Simulation summary

## RuNi4Al5 (space group P4/mmm), Pb dopant on an Al site (site 3 of 3), 1 of 20 replaced
HSE results
ΔE_sub: 2.7 eV

## BaSrCrNbO6 (space group F-43m)
HSE results
remark: not the ground state
cell volume per atom: 13 Å^3/atom

## Hf2Ti6C5 (space group Cm), Mo dopant on a Hf site (4-fold site), 1 of 4 replaced
r²SCAN results
length of lattice vector a: 10.68 Å
lattice parameter b: 6.183 Å
unit-cell parameter c: 6.128 Å
mean distance between the dopant and its 4 nearest neighbours: 2.158 Å
relative change in volume per atom: -2.110 %

## Ag2CdSnSe4 (space group Pm), Cl dopant on a Se site (site 1 of 4), doped with 12.5% chlorine
HSE results
computed E_LUMO − E_HOMO: 0.000 eV

## IrPdGe2 (space group Pmn21)
HSE results
remark: doubtful: it includes the strain energy of another functional's geometry
enthalpy of formation: -0.5 eV atom⁻¹

## GdSeO3Cl (space group Pnma), P substituting for O (2-fold site), 1 in 12
GGA-PBEsol results
ΔE_sub: 5.1 eV

## Y2ZrZn3 (space group P-3m1)
AM05 results
remark: doubtful: it includes the strain energy of another functional's geometry
enthalpy of formation: -0.2 eV atom⁻¹

## 4Hb-tantalum disulfide, Sb dopant on a Ta site (site 1 of 2), 1 of 12 replaced
r²SCAN results
remark: doubtful: it includes the strain energy of another functional's geometry
ΔE_sub: 4.2 eV

## CoPtNi3Al3 (space group P4mm), (110) face, 8.0-Å-thick slab
GGA-PBEsol results
N(E) within ~0.2 eV of E_F: 0.708 states/eV per atom

## Mn2IrRh2PtGa2 (space group P-4m2)
HSE results
magnetization M: 1.2 μB per atom

## Ga6Al2As7Sb (space group Pmm2), neutral Al vacancy, 32-atom cell, from the pure elements
r²SCAN results
defect formation enthalpy ΔH_f: 4.1 eV

## Co2PdNi (space group P-6m2), (11-20) face, 3.8-Å-thick slab
SevenNet-0 (machine-learned potential) results
surface energy σ: 2.0 J m⁻²